DFT results

Formula	Space group	Case	Method	Remark	Result
orthorhombic Cu₇Ir	Pmmm, orthorhombic	-	HISS	-	calculated E_gap 0.00 eV
monoclinic In₂Pd₈Zn	C2/m, monoclinic	(110) surface, 3.9 Å slab	r2SCAN+SOC	doubtful: it includes the strain energy of another functional's geometry	surface energy 1.58 J/m2
tetragonal InRu₄Sc₅	P4/mmm, tetragonal	(110) surface, 4.5 Å slab	r²SCAN	doubtful	density of states within about 0.2 eV of the Fermi energy 0.711 states/eV per atom
Ni4ZnO5	-	(001) film, about 7 Å thick ({110} on the underlying cubic axes), with Fe for the outermost Ni	PBEsol+U	-	VBM depth below vacuum 4.62 eV
6R-tantalum(IV) selenide	-	Gd_Ta defect (site 2 of 2), 1-in-8 replacement	mBEEF	-	density of states within about 0.4 eV of the Fermi energy 0.433 states/eV per atom; spin polarization near the Fermi level 10.43 %; cell spin magnetic moment 7.287 Bohr magnetons; maximum site-projected spin moment 6.886 Bohr magnetons
orthorhombic AgBaLaS₃	Cmcm, orthorhombic	Se_S defect (5-fold site), 1-in-18 replacement	HSE	doubtful: it includes the strain energy of another functional's geometry	substitutional energy 0.08 eV
La2PAs	P4/mmm	(110) surface, 6.0 Å film	WC	-	density of states within about 0.2 eV of the Fermi energy 0.070 states/eV per atom
CsCl-type MnNi	-	W_Mn defect, 1-in-16 replacement	r2SCAN+rVV10	-	density of states within about 0.4 eV of the Fermi energy 0.588 states/eV per atom; spin polarization near the Fermi level -48.60 %; cell spin magnetic moment 72.42 Bohr magnetons; maximum site-projected spin moment 3.861 Bohr magnetons
orthorhombic Fe₃Ga₁₂Ni	Amm2, orthorhombic	-	GGA-PBEsol	-	net magnetization 0.08 μ_B/atom
tetragonal Pd₄VW	P4/mmm, tetragonal	-	LDA	-	density of states within about 0.2 eV of the Fermi energy 0.873 states/eV per atom
SSb₄SeTe₄	-	free-standing 2D crystal	LDA	doubtful	conduction band minimum below the vacuum level 4.31 eV
trigonal Br₆HfV	P3̄1m, trigonal	neutral Hfᵢ defect, 24-atom host supercell	PBEsol+SOC	doubtful: the moment doesn't fit the electron count, so bands are partly filled on this k-mesh	cell spin magnetic moment 9.363 Bohr magnetons; maximum site-projected spin moment 2.367 Bohr magnetons; max. abs. orbital moment on a single atom 0.128 Bohr magnetons
hexagonal BaSbTl	P6₃mc, hexagonal	-	GGA-PBEsol	-	hole effective mass (harmonic mean over directions) 0.422 m_e; Hill-averaged shear modulus GH 16.37 GPa; polycrystalline Young's modulus (Hill) 41.68 GPa; elastic tensor component C11 45.84 GPa; elastic tensor component C12 18.26 GPa
Ca2AlTaO6	P21/c	S substituting for O (site 1 of 3), 1 in 24	HSE	-	calculated largest energy gap near the Fermi level 4.876 eV; calculated gap between the highest occupied and lowest unoccupied levels 4.876 eV
RbO2F2	C2/m	(100) surface, 13.3 Å film	HSE	doubtful: it includes the strain energy of another functional's geometry	surface energy -0.08 J/m2
Pd4Cu5	I4/mmm	(110) surface, 17.0 Å film	r²SCAN	-	E_vac − EF 4.79 eV